First-principles data

According to r2SCAN+rVV10, initially bare Pd(111), after adsorbing 1.3 F per nm² (0.79 nm² cell) (remark: its electronic state is in doubt; r2SCAN+rVV10's magnetism here may be an artefact) has a mean net atomic charge (Bader) before modification, surface Pd that gains 1 added F neighbors of -0.04 e, a mean Bader charge of surface Pd bonded to 1 added F, after modification of 0.15 e, a mean interatomic distance, prior to modification, along the Pd–Pd back bonds that stay intact, for surface Pd binding 1 added F of 2.754 angstrom and a mean bond distance from surface Pd carrying 1 added F to its back-bonded Pd neighbours, intact bonds, after modification of 2.769 angstrom.